Simulation summary

compound & case & theory & remark & result \\
\hline
clean ruthenium (0001) surface & reaction RuCp2 → C10H9Ru* + H* (by C-H scission; RuCp2 = bis(cyclopentadienyl)ruthenium) at a full inhibitor layer of bis(dimethylamino)dimethylsilane (bound by SiMe2(NMe2)2 → SiC6H17N2* + ½ H2; 1.9 per nm²), less one molecule per cell,, 1.57 nm² supercell, gas pressure 10 Pa & transition-state theory on optB88-vdW//r2SCAN+rVV10 & not checked against measurements; from a constrained structure, not a true saddle; the top may be a constrained point on the way into the layer; with estimated vibrations & Arrhenius activation energy of the reaction from the adsorbed state (250 °C) 0.49 eV; log10 of the rate constant of the reaction from the adsorbed state in s⁻¹ (250 °C) 7.5; log10 of the reverse rate constant in s⁻¹ (250 °C) 3.8; log10 of the reaction probability per collision (250 °C) 0.0 \\
clean tungsten (110) surface & reaction Hf(MeCp)2Me(OMe) → C14H19HfO* + H* (by C-H scission; Hf(MeCp)2Me(OMe) = methoxo(methyl)bis(methylcyclopentadienyl)hafnium) at a full inhibitor layer of acetylacetone (enol) (bound by Hacac → C5H7O2* + ½ H2; 2.7 per nm²), 1.48 nm² supercell, gas pressure 10 Pa & transition-state theory on r2SCAN+rVV10 & not checked against measurements; an unconfirmed saddle; with estimated vibrations & Arrhenius activation energy of the reaction from the adsorbed state (250 °C) 1.53 eV; log10 of the prefactor of the reaction from the adsorbed state in s⁻¹ (250 °C) 10.7; log10 of the rate constant of the reaction from the adsorbed state in s⁻¹ (250 °C) -4.1; log10 of the reverse rate constant in s⁻¹ (250 °C) 4.2; log10 of the reaction probability per collision (250 °C) -16.0 \\
amorphous SiO2 with 4.1 OH per nm², carrying the product of O-H* + Ru(dmpd)2 → O-Ru(dmpd)* + Hdmpd & reaction Ru(dmpd)* + H2 → RuH* + Hdmpd, 1.45 nm² supercell, gas pressure 10 Pa & transition-state theory on rev-vdW-DF2//r2SCAN+rVV10 & not checked against measurements; a spin crossing wasn't calculated; one patch of a glass that a learned potential made; the precursor's own reaction is doubtful; the slab has a lower form & Arrhenius activation energy of the reaction from the adsorbed state (250 °C) 0.37 eV; log10 of the rate constant of the reaction from the adsorbed state in s⁻¹ (250 °C) 9.6; log10 of the reverse rate constant in s⁻¹ (250 °C) 12.7; log10 of the forward rate per site in s⁻¹, ignoring the reverse reaction (250 °C) 3.3 \\
bare Mo(110) & reaction MoO2Cl2 → MoO2Cl2* (between the inhibitors) at a full inhibitor layer of ethanethiol (bound by EtSH → C2H5S* + ½ H2; 5.9 per nm²), 1.54 nm² cell, gas at 10 Pa & transition-state theory on r2SCAN+rVV10 & not checked against measurements; from a constrained structure, not a true saddle; the adsorbed precursor is ionized, so this holds only at about one per cell; the inhibitors move aside, over an unknown barrier; the top may be a constrained point on the way into the layer; with estimated vibrations & Arrhenius activation energy of the reaction from the adsorbed state (400 °C) 0.83 eV; log10 of the prefactor of the reaction from the adsorbed state in s⁻¹ (400 °C) 12.2; log10 of the rate constant of the reaction from the adsorbed state in s⁻¹ (400 °C) 5.9 \\
amorphous Si3N4 with 4.3 NH2 and 4.3 NH per nm² & reaction N-H* + Ru(EtCp)2 → N-Ru(EtCp)* + EtCpH (Ru(EtCp)2 = bis(ethylcyclopentadienyl)ruthenium) at a full inhibitor layer of trichloro(propyl)silane (bound by Si(nPr)Cl3 + H* → SiC3H7Cl2* + HCl; 2.6 per nm²), 1.16 nm² cell, gas at 10 Pa & transition-state theory on HSE06-D3(BJ)//r2SCAN+rVV10 & not checked against measurements; a higher saddle may lie on the way; its edge-sharing tetrahedra may be unusually reactive; one patch of a glass that a learned potential made; the slab has a lower form; with estimated vibrations & Arrhenius activation energy of the reaction from the adsorbed state (250 °C) 4.42 eV; log10 of the rate constant of the reaction from the adsorbed state in s⁻¹ (250 °C) -29.7; log10 of the reverse rate constant in s⁻¹ (250 °C) 1.2; log10 of the reaction probability per collision (250 °C) -40.3 \\
pristine TiN(100) & reaction [C4H9S]* + Hf(NMe2)4 → NMe2* + [C4H9S]Hf(NMe2)3 (Hf(NMe2)4 = tetrakis(dimethylamido)hafnium) at a full inhibitor layer of butanethiol (bound by BuSH → C4H9S* + ½ H2; 5.6 per nm²), less one molecule per cell,, 1.78 nm² supercell, gas pressure 10 Pa & transition-state theory on r2SCAN+rVV10 & not checked against measurements; from a constrained structure, not a true saddle; its electronic state is in doubt; the reference layer relaxed to a lower form; with estimated vibrations & Arrhenius activation energy of the reaction from the adsorbed state (250 °C) 3.08 eV; log10 of the prefactor of the reaction from the adsorbed state in s⁻¹ (250 °C) 7.8; log10 of the rate constant of the reaction from the adsorbed state in s⁻¹ (250 °C) -21.9 \\
a-HfO₂ with a surface OH coverage of 6.7 per nm² & reaction O-H* + Ru(tmm)(CO)3 → O-Ru(CO)3(tmm·H)* (Ru(tmm)(CO)3 = tricarbonyl(trimethylenemethane)ruthenium) at a full inhibitor layer of butylphosphonic acid (bound by BuPO3H2 + OH* → PC4H10O3* + H2O; 3.3 per nm²), less one molecule per cell,, 1.19 nm² supercell, gas pressure 10 Pa & transition-state theory on r2SCAN+rVV10 & not checked against measurements; from a constrained structure, not a true saddle; one patch of a glass that a learned potential made; the true top may be higher; with estimated vibrations & Arrhenius activation energy of the reaction from the adsorbed state (250 °C) 1.25 eV; log10 of the prefactor of the reaction from the adsorbed state in s⁻¹ (250 °C) 11.9; log10 of the rate constant of the reaction from the adsorbed state in s⁻¹ (250 °C) -0.1; log10 of the forward rate per site in s⁻¹, ignoring the reverse reaction (250 °C) -6.1 \\
native copper oxide modeled as Cu₂O(100) with 5.6 bridging OH nm⁻² & reaction CoCp(CO)2 → Co(C5H5)(CO)* + CO (CoCp(CO)2 = dicarbonyl(cyclopentadienyl)cobalt), 1.43 nm² supercell, gas pressure 10 Pa & transition-state theory on r2SCAN+rVV10 & this method missed its lab check on sticking probabilities; a structure isn't fully relaxed & Arrhenius activation energy of the reaction from the adsorbed state (250 °C) 0.98 eV; log10 of the prefactor of the reaction from the adsorbed state in s⁻¹ (250 °C) 12.0; log10 of the rate constant of the reaction from the adsorbed state in s⁻¹ (250 °C) 2.6; log10 of the reverse rate constant in s⁻¹ (250 °C) 11.7; log10 of the reaction probability per collision (250 °C) -10.5 \\
a-Al₂O₃ with a surface OH coverage of 7.2 per nm² & reaction [C2H3O2]* + MoCp2H2 → H* + [C2H3O2]MoH(C5H5)2* (MoCp2H2 = bis(cyclopentadienyl)dihydridomolybdenum) at a full inhibitor layer of acetic acid (bound by AcOH + OH* → C2H3O2* + H2O; 5.4 per nm²), 1.11 nm² supercell, gas pressure 10 Pa & transition-state theory on rev-vdW-DF2//r2SCAN+rVV10 & not checked against measurements; a higher saddle may lie on the way; an unconfirmed saddle; one patch of a glass that a learned potential made; other bonds change too; the reference layer relaxed to a lower form; the slab has a lower form; with estimated vibrations & Arrhenius activation energy of the reaction from the adsorbed state (250 °C) 3.36 eV; log10 of the rate constant of the reaction from the adsorbed state in s⁻¹ (250 °C) -20.1; log10 of the reverse rate constant in s⁻¹ (250 °C) -1.3; log10 of the forward rate per site in s⁻¹, ignoring the reverse reaction (250 °C) -28.9 \\
H/Si(100)-(2×1) at one H per dimer atom & reaction Si-H* + HfI4 → Si-I* + HfHI3, 1.18 nm² supercell, gas pressure 10 Pa & transition-state theory on HSE06-D3(BJ)//r2SCAN+rVV10 & r2SCAN+rVV10 missed its lab check on sticking probabilities & Arrhenius activation energy of the reaction from the adsorbed state (250 °C) 0.86 eV; log10 of the rate constant of the reaction from the adsorbed state in s⁻¹ (250 °C) 3.8; log10 of the reverse rate constant in s⁻¹ (250 °C) 7.4; log10 of the reaction probability per collision (250 °C) -7.5 \\